Computed values

When orthorhombic ScGeNO2 (space group Imma) is calculated with r2SCAN, the conduction-band effective mass is 0.91 m₀.

We ran r2SCAN+D3(BJ) on monoclinic Lu2Si2Se7 (space group C2/m) and found that its conduction-band effective mass is 0.31 m₀.

When PbZnSSe (space group P3m1) is calculated with PBEsol, the conduction-band effective mass is 0.19 m₀.

When cubic Cs2ZnGeCl6 (space group Fm-3m) is calculated with r2SCAN+SOC (remark: doubtful: the cell's symmetry or starting geometry may have kept it from a lower structure), the conduction-band effective mass is 0.32 m₀.

We ran PBEsol on trigonal CsLiCdS2 (space group P3m1) and found that its conduction-band effective mass is 0.21 m₀.

When trigonal K2InScS4 (space group P-3m1) is calculated with r2SCAN, the conduction-band effective mass is 0.98 m₀.

When monoclinic LuBiO4 (space group P2/c) is calculated with MGGAC, the conduction-band effective mass is 0.30 m₀.

When rhombohedral RaGa2H6 (space group R3m) is calculated with HSE06, the conduction-band effective mass is 0.63 m₀.